At the B3LYP-D4/C-PCM with no outer waters level, [Zn(HO2)3(H2O)2]⁻ in aqueous solution (trigonal bipyramidal, singlet, ligand bound by 3 O, protonated at O ×3; ligand, in any protonation state: peroxide) shows a highest harmonic vibrational frequency of 3805 1/cm.